Simulation summary

PbSnSSe (space group R3m), +1.6% biaxial strain in the (0001) plane by PBEsol → strain energy 3.198 meV per atom, mean in-plane normal stress in the tension-positive convention 1.219 GPa
Rb2CaCl2I2 (space group I4/mmm), +2% biaxial strain in the (001) plane by PET-MAD-S 1.6 (machine-learned potential) → strain energy 4.348 meV per atom, mean in-plane normal stress in the tension-positive convention 0.859 GPa
ordered AlP0.5As0.5 (space group P-4m2), (110) in-plane biaxial strain of -2% by PBEsol+D3 → strain energy 6.476 meV per atom, mean in-plane normal stress in the tension-positive convention -2.457 GPa
β-NaFeO2-type magnesium silicon nitride, (100) in-plane biaxial strain of +0.75% by PET-OMAD-S (machine-learned potential) → strain energy 1.273 meV per atom, mean in-plane normal stress in the tension-positive convention 2.514 GPa
TiGeO4 (space group I-4m2), (001) in-plane biaxial strain of -3% by PBEsol → strain energy 19.27 meV per atom, mean in-plane normal stress in the tension-positive convention -9.381 GPa
Zr3GeO8 (space group I-42m), sheared by +2.25% between the [001] and [110] axes by r2SCAN → strain energy 0.498 meV per atom, shear stress component 0.657 GPa
fcc copper, (110) in-plane biaxial strain of +1.5% by GFN1-xTB (tight binding) → strain energy 1.407 meV per atom, mean in-plane normal stress in the tension-positive convention 1.259 GPa
chalcopyrite CuBSe2, (100) in-plane biaxial strain of -1.5% by r2SCAN → strain energy 3.666 meV per atom, mean in-plane normal stress in the tension-positive convention -2.348 GPa
Pb2SnSTe2 (space group P3m1), (0001) in-plane biaxial strain of +1.6% by r²SCAN+rVV10 → strain energy 3.384 meV per atom, mean in-plane normal stress in the tension-positive convention 1.093 GPa
ordered Si0.5Ge0.5 (space group P-3m1), (0001) in-plane biaxial strain of -0.75% by WC → strain energy 1.558 meV per atom, mean in-plane normal stress in the tension-positive convention -1.556 GPa
SrPbHf2O6 (space group Imm2), -1% uniaxial deformation along [001] by r2SCAN → strain energy 0.997 meV per atom, uniaxial stress σ (positive in tension) -2.324 GPa
Cd4ZnSTe4 (space group R3m), (11-20) in-plane biaxial strain of -0.5% by Stillinger-Weber (force field) → strain energy 0.424 meV per atom, mean in-plane normal stress in the tension-positive convention -0.439 GPa
In2Ga2BAs5 (space group I-4m2), uniaxial ε_[110] = +4.5%, ε⊥ = 0 by PET-OMAD-S (machine-learned potential) → strain energy 13.22 meV per atom, uniaxial stress σ (positive in tension) 4.083 GPa
KN3 (space group R-3m), +4.5% shear strain between [1-100] and [11-20] by PBEsol → strain energy 0.759 meV per atom, shear stress component 0.268 GPa
Rh2PdAuNi4Ge4 (space group I4mm), (001) in-plane biaxial strain of -0.8% by PET-OMAD-S (machine-learned potential) → strain energy 1.492 meV per atom, mean in-plane normal stress in the tension-positive convention -2.303 GPa
TiTa4Mo (space group C2/m), -1.5% uniaxial strain along [100] by EAM (force field) → strain energy 1.895 meV per atom, uniaxial stress σ (positive in tension) -2.281 GPa
MoPt2 (space group Immm), -1% uniaxial strain along [010] by MEAM (force field) → strain energy 0.883 meV per atom, uniaxial stress σ (positive in tension) -1.885 GPa
alpha-PbO2-type titanium dioxide, +2.4% uniaxial deformation along [010] by PBEsol → strain energy 3.671 meV per atom, uniaxial stress σ (positive in tension) 4.779 GPa
α-PbO2-type germanium dioxide, under biaxial strain of +1.5% in the (001) plane, other dimensions fixed by rigid-ion Morse (force field) → strain energy 7.334 meV per atom, mean in-plane normal stress in the tension-positive convention 7.969 GPa
CaCd2Zn2Te5 (space group R3m), -1.5% uniaxial strain along [0001] by PBEsol → strain energy 1.341 meV per atom, uniaxial stress σ (positive in tension) -0.859 GPa
Ca3Al2Te6 (space group R3), (0001) in-plane biaxial strain of -1% by PET-OMAD-S (machine-learned potential) → strain energy 0.676 meV per atom, mean in-plane normal stress in the tension-positive convention -0.364 GPa
ordered Mg0.5Hg0.5Te (space group P-4m2), under biaxial strain of +1% in the (001) plane, other dimensions fixed by PET-OMat-S+D3(BJ) (machine-learned potential) → strain energy 1.679 meV per atom, mean in-plane normal stress in the tension-positive convention 0.780 GPa
In5GaAl2O12 (space group P1), (100) in-plane biaxial strain of +2% by r2SCAN → strain energy 7.099 meV per atom, mean in-plane normal stress in the tension-positive convention 4.805 GPa
Sr4SiGeO8 (space group F222), +0.75% shear strain between [100] and [001] by rigid-ion Morse (force field) → strain energy 0.072 meV per atom, shear stress component 0.193 GPa
SrAlInSnO6 (space group R3), (11-20) in-plane biaxial strain of -1% by PBEsol → strain energy 1.851 meV per atom, mean in-plane normal stress in the tension-positive convention -2.095 GPa
3R-WS2 (space group R3m), -2.4% biaxial strain in the (0001) plane by r²SCAN+D3(BJ) → strain energy 21.39 meV per atom, mean in-plane normal stress in the tension-positive convention -8.154 GPa
In5P3AsSb (space group Cm), (001) in-plane biaxial strain of +1.5% by GFN1-xTB (tight binding) → strain energy 2.704 meV per atom, mean in-plane normal stress in the tension-positive convention 1.044 GPa
GaAl2BN4 (space group I-4), (001) in-plane biaxial strain of -1% by AM05 → strain energy 2.183 meV per atom, mean in-plane normal stress in the tension-positive convention -3.524 GPa
HP-bismuth oxide, under biaxial strain of +1.6% in the (10-10) plane, other dimensions fixed by r2SCAN → strain energy 2.467 meV per atom, mean in-plane normal stress in the tension-positive convention 1.430 GPa
CsPSSe2 (space group Immm), uniaxial ε_[100] = +1.6%, ε⊥ = 0 by PET-OMAD-S (machine-learned potential) → strain energy 0.690 meV per atom, uniaxial stress σ (positive in tension) 0.407 GPa
RuO2 (space group P42/mnm), -2.25% biaxial strain in the (001) plane by PET-OMat-S (machine-learned potential) → strain energy 14.61 meV per atom, mean in-plane normal stress in the tension-positive convention -10.26 GPa
cinnabar mercury telluride, sheared by +3.6% between the [11-20] and [0001] axes by r2SCAN → strain energy 1.991 meV per atom, shear stress component 0.532 GPa